DFT results

| Formula | Symmetry | Theory | Shear modulus G [GPa] | Modulus of elasticity [GPa] |
|---|---|---|---|---|
| monoclinic CeCl2F | C2/c | r²SCAN | 20 | 53 |
| monoclinic Co3Al3Cr2O12 (cobalt aluminum chromium oxide) | P21 | r2SCAN+U | 76.6 | 204 |